Calculated properties

Task: estimate the HSE06 result for a Si dangling bond (backed by two O and one Si) near the interface of SiO2 on Si(001) (model 2) (0.9 Å into the amorphous SiO2 from interface 1, total charge 0, reaction: Si-H → bare Si + H in a nearby bond) (remark: one path at one site in one model; more than one step, with one saddle converged; this method missed its lab check).
Answer: forward activation energy 3.05 eV and reverse barrier 0.40 eV

Task: estimate the ωB97X-D3(BJ) result for the transition state for the oxidative addition reaction Pt(CH3)2(CO) + NH3 → PtH(CH3)2(NH2)(CO) in the gas phase (on the S = 0 spin surface).
Answer: imag. freq. (abs. value) 594 1/cm, length of the additional C-N bond between the two reactants 4.14 angstrom, Mayer bond order for the additional inter-reactant C-N bond 0.12 and net Hirshfeld charge on the first reactant moiety 0.14 e